Mo1 Si2 (I4/mmm, No. 139), off-stoichiometric, +0.2 at.% Si by r²SCAN + transition-state theory with r²SCAN vibrations (remark: this method missed its lab check on diffusion in compounds; a lower path may exist; may not be converged with the cell's size) -> Ea(Df.u., ⊥ c, 300 °C) for net transport of whole formula units, non-tracer 4.42 eV, log10[Df.u. (cm² s⁻¹)] for net mass transport, not tracer diffusion, at 100 °C, ⊥ c -63.1, log10[Df.u. (cm² s⁻¹)] for net mass transport, not tracer diffusion, at 300 °C, ⊥ c -42.2, log10[Df.u. (cm² s⁻¹)] for net mass transport, not tracer diffusion, at 400 °C, ⊥ c -36.4, in-plane (basal) D0 of the net-transport diffusivity of complete formula units, not tracer 0.0005 cm²/s, diffusional activation volume, net transport of stoichiometric formula units rather than tracer, in-plane (basal) -0.20 atomic volumes